DFT results

With DFT-PBEsol, we obtain for GeSc2SeTe3 (space group #44) a cell volume per atom of 26.6 Å³ per atom.

Calculations on PbCaRu2O6 (space group #121) (-3% uniaxial strain along [100]) with DFT-PBE yield a cell volume per atom of 12.0 Å³ per atom.